Simulation summary

crystal  symmetry  method  volume [Å³ per atom]
In<sub>4</sub>PAs<sub>2</sub>Sb  P-4m2, no. 115  r²SCAN  29